Computed values

r²SCAN gives tetragonal ZnMn$_2$O$_4$ (I4$_1$/amd, #141) an E$_{form}$ of -2.0 eV atom⁻¹. When it is measured, the formation enthalpy is -1337 kJ/mol (hetaerolite, 298.15 K).